glassy InGaZnO4, O atom (bonded to 1 In, 2 Ga and 1 Zn at 1.89 to 2.22 Å), pristine structure from quench run 8 by r²SCAN (remark: such values missed their lab check; a learned potential made the glass) → quadrupole coupling C_Q of ¹⁷O 3.48 MHz, field-gradient asymmetry η 0.49